We ran PBEsol ΔSCF on r²SCAN geometries on Ba on Hf's site next to Sn on Hf's site in monoclinic HfO2 [P21/c] (charge -2, atom: Ba with 7 O at 2.39 to 2.65 Å, part of the defect) (remark: such values missed their lab check, which had only other elements) and found that its Ba 3d XPS chemical shift vs. Ba on the Hf site (q = -2) is 0.13 eV.